First-principles data

- O-site N dopant in low-density a-InGaZnO₄ (5.24 g/cc), O site, first shell in the undefected cell: 2 Ga at 1.86, 1.90 Å + 2 Zn at 2.03, 2.27 Å: HISS (remark: a learned potential made the glass; not checked against measurements, and a related check on crystals missed; one site in one model) O vacancy filling energy relative to ½N₂ (q = 0 empty, q = -1 filled, EF at the CBM, negative if exothermic) -1.43 eV, O vacancy filling energy relative to ½N₂ (q = +2 empty, q = -1 filled, EF at the CBM, negative if exothermic) -1.48 eV